Computed values

| compound | space group | system | observed | method | remark | result |
|---|---|---|---|---|---|---|
| TeAsI | C2/m | - | - | vdW-DF | - | hole mass (harmonic mean over directions) 0.983 m_e; energy relative to the P3m1 structure 8.37 meV/atom |
| Sn4Ge3Si3 | Imm2 | -1.5% biaxial strain in the (001) plane | - | GFN1-xTB (tight binding) | - | volume 26 Å³/atom |
| cubic GaLaO3 | - | - | GaLaO3 (orthorhombic perovskite, Pnma): band gap = 4.4 eV | r2SCANh | - | computed smallest direct gap 4.888 eV; median energy of the optical transitions 9.542 eV |
| NbHf3O8 | P-4m2 | - | - | r²SCAN | - | formation energy -3.6 eV/atom |
| Ga2CuPd4Mn | P4/mmm | - | - | v2-sregTM | - | magnetic moment 0.0 μB/atom |
| CoFe5 | Amm2 | +2.4% uniaxial strain along [100], other dimensions held | - | HSE06 | - | magnetic moment 2.6 μB/atom |
| BiLuC3N6 | R3 | - | - | r²SCAN | - | electron effective mass 1.16 m_e |
| VHf2TiO8 | C222 | on the lattice of TiHf2NbO8 | - | HSE06 | doubtful | computed band gap 1.8 eV |
| SnMnAgTlCl6 | R3 | - | - | PBEsol | - | magnetic moment 0.5 μB/atom |
| Ti4ZrS10 | P-3m1 | - | - | rev-vdW-DF2 | - | formation energy -1.5 eV/atom |
| PtHfS3Te | P3m1 | on the lattice of HfSnS3Te | - | r2SCAN+SOC | - | computed band gap 0.6 eV |
| Sn3Ca8GeP8 | P1 | - | - | PET-OMat-S (machine-learned potential) | - | shear modulus (Hill average) 20.86 GPa; Young's modulus (Hill average) 53.19 GPa; Poisson's ratio (Hill average) 0.275; longitudinal speed of sound in a polycrystal 4.593 km/s; transverse speed of sound in a polycrystal 2.559 km/s; elastic Debye temperature 286.4 K |
| Ta2FeGaO8 | Cm | - | - | PBEsol | doubtful: two programs disagree under PBEsol | computed band gap 0.4 eV |
| MgSiN2 | P-6m2 | - | - | rev-vdW-DF2 | - | density of states within about 0.2 eV of the Fermi level 0.669 states/eV per atom; mean Fermi velocity 1.957 10⁵ m/s |
| As2SSe2 | C2/m | at 1 GPa | - | r2SCAN+D3(BJ) | - | computed smallest direct gap 0.889 eV |
| Sn2ZrO6 | P-31m | - | - | MACE-MPA-0 (machine-learned potential) | - | lowest optical phonon at the zone centre (negative if imaginary) 105.0 cm⁻¹ |
| Sn3S4Te2 | P3m1 | - | - | r2SCAN+D3(BJ) | - | formation energy -0.1 eV/atom |
| BiAgS | P1 | at 2 GPa | - | PBEsol | - | longest distance from Ag to its first shell of neighbours 2.592 Å; change in volume -4.217 % |
| Co7Nb2 | C2/m | at 10 GPa | - | PBEsol | - | longest distance from Nb to its first shell of neighbours 3.187 Å; change in volume -3.820 % |
| SnSi5 | P2/c | - | - | TPSS | - | hole mass (harmonic mean over directions) 0.190 m_e |
| Ti3Au2In | P4/mmm | at 8 GPa | - | PBEsol+DMFT | - | largest lasting moment of a d shell in the paramagnet 0.391 μB; largest instantaneous moment of a d shell 1.700 μB; mass enhancement of the quasiparticles 1.384 |
| K2CdSnBr6 | R3 | - | - | DD-RSH-CAM | - | computed band gap 3.3 eV |
| Al2CuTi2 | R3m | -2% uniaxial strain along [0001] | - | r²SCAN | - | volume 16 Å³/atom |
| Fe3DyB2 | P6/mmm | - | - | r²SCAN | doubtful | volume 11 Å³/atom |
| NiO | R-3m | +1.5% uniaxial strain along [1-100], other dimensions held | unstrained NiO (rocksalt, Fm-3m): hole mass = 6 m_e | HSE06 | doubtful | hole mass (harmonic mean over directions) 0.895 m_e |
| As4SeS2 | R-3m | - | - | r2SCAN+rVV10 | - | shear modulus (Hill average) 22.84 GPa; Young's modulus (Hill average) 57.18 GPa; elastic constant C11 118.7 GPa; elastic constant C12 43.39 GPa; elastic constant C13 27.91 GPa; elastic constant C33 25.53 GPa |
| Sr2As2O2S3 | C2/m | - | - | EV93 | doubtful | electron effective mass 0.45 m_e |
| ZnAuNi3 | C2/c | - | - | PET-OMat-S (machine-learned potential) | - | volume 13 Å³/atom |
| Ta4Li3CsS12 | Im-3 | - | - | r²SCAN | - | onset of strong absorption (10 per μm) 0.518 eV; reflectance at 589 nm 42.95 %; refractive index at 589 nm 3.573; extinction coefficient at 589 nm 2.034; refractive index at 193 nm 1.684; extinction coefficient at 193 nm 0.787 |
| CoNi2Ag3Pt6 | Pm | - | - | PBEsol | - | formation energy 0.1 eV/atom |
| Ag2BaSiSe2Te2 | Fmm2 | +1% uniaxial strain along [001] | - | PBEsol0 | - | computed band gap 1.9 eV |
| AlBiO3 | C2/m | +2% biaxial strain in the (001) plane, other dimensions held | - | HSE06 | - | onset of strong absorption (10 per μm) 4.500 eV; reflectance at 589 nm 14.21 %; refractive index at 589 nm 2.210; extinction coefficient at 589 nm 0.000; refractive index at 193 nm 2.591; extinction coefficient at 193 nm 1.444 |